Calculated properties

C$_{3}$Pb$_{2}$Si (space group P3m1); rev-vdW-DF2 (remark: doubtful: it includes the strain energy of another functional's geometry); formation energy: 1.14 eV per atom